Simulation summary

CuGaCr4Te8 (space group F-43m) by HSE06 → calculated E_gap 0.00 eV
CaYV2O6 (space group Pc) by r2SCAN+U → shortest V–O distance 1.87 Å, shortest Y–O distance 2.22 Å, shortest Ca–O distance 2.29 Å
Sr2Cu3Ga2 (space group C2/m) by r2SCAN → ρ × λ (worst axis) 38.2 ×10⁻¹⁶ Ω m²
C6H6N4O2 (space group P-1) by HSE06 → calculated direct band gap 3.97 eV, calculated fundamental gap including spin–orbit effects 3.87 eV
Rb2Ga2O(OH)6 (space group Aea2) by r2SCAN shifted to the HSE06 gap → direct absorption edge (α = 1 μm⁻¹) 5.79 eV, calculated offset of the absorption onset above the band gap 0.11 eV, direct absorption edge (α = 10 μm⁻¹) 6.59 eV, α_direct at λ = 589 nm 0.00 per μm, maximum theoretical PV efficiency for a 0.5-micrometer-thick absorber (direct absorption only) 0.0 %
Sr3Pd4Sn4 (space group Immm) by r2SCAN → reflectance (λ = 450 nm) 45 %, reflectance (λ = 550 nm) 53 %, reflectance (λ = 633 nm) 59 %, reflectance (λ = 650 nm) 59 %
SrCeAsP (space group R3m) by r2SCAN+rVV10 shifted to the HSE06 gap → no(589 nm) 4.45, refractive index along the c axis at 589 nm 3.52
La2CS (space group R-3m) by r2SCAN → lanthanum 5d density of states at the Fermi energy per eV per lanthanum atom 0.045, lanthanum 4f density of states at the Fermi energy per eV per lanthanum atom 0.003, carbon 2p density of states at the Fermi energy per eV per carbon atom 0.16, sulfur 3p density of states at the Fermi energy per eV per sulfur atom 0.016
SrGaSbO5 (space group C2/c) by r2SCAN (remark: elastically unstable) → C44 11.7 GPa, C55 85.1 GPa, C66 47.3 GPa, C15 58.9 GPa, C25 12.4 GPa, C35 -10.3 GPa
BaAl2Si2 (space group P-3m1) by r2SCAN → barium 5d density of states at the Fermi energy per eV per barium atom 0.12, aluminum 3p density of states at the Fermi energy per eV per aluminum atom 0.039, silicon 3p density of states at the Fermi energy per eV per silicon atom 0.12
La3Mg3Co2 (space group C2/m) by r2SCAN → ρ × λ (worst axis) 46.1 ×10⁻¹⁶ Ω m²
Mn2FeNi (space group P4mm) by r2SCAN → average volume per atom 12.7 Å³ per atom
RbHgICl2 (space group Pmmn) by r2SCAN+rVV10 → energy separation ΔE to the next valence band 0.17 eV
Ag3MoI2Cl6 (space group C2/m) by HSE06 → calculated single-spin-channel band gap 1.82 eV
BaZn2(SeO3)2Cl2 (space group R-3m) by r2SCAN → electron effective mass in the ab plane 1.5 m0, effective electron mass in the c direction 2.1 m0
RbTlGeO2S (space group P-1) by HSE06 → calculated E_gap 3.14 eV